Simulation summary

| crystal | space group | method | aggregate shear-wave velocity V<sub>S</sub> [km s⁻¹] | elastic Debye temperature θ<sub>D</sub> [K] |
|---|---|---|---|---|
| triclinic ordered ZnSn0.5Si0.5SbP | P1 | PET-MAD-S 1.6 (machine-learned potential) | 2.680 | 304.5 |
| MoW<sub>3</sub>C<sub>4</sub> | Cm | PET-OMat-S (machine-learned potential) | 3.030 | 443.1 |
| rhombohedral ordered SnTe0.25Se0.25S1.5 | R3m | optPBE-vdW | 2.170 | 241.5 |
| Cs2Rb2NaLi3S4 | Fmm2 | GGA-PBEsol | 2.014 | 227.4 |
| W<sub>3</sub>Cr | Cmmm | GGA-PBEsol | 2.931 | 397.6 |
| YLuZrP<sub>3</sub> | Cmcm | PET-OMat-S (machine-learned potential) | 3.283 | 394.8 |
| ZnBr<sub>3</sub> | C2 | GGA-PBEsol | 1.014 | 104.2 |
| SrCa<sub>3</sub>Te<sub>3</sub>S | Amm2 | PET-MAD-S 1.6 (machine-learned potential) | 2.555 | 267.8 |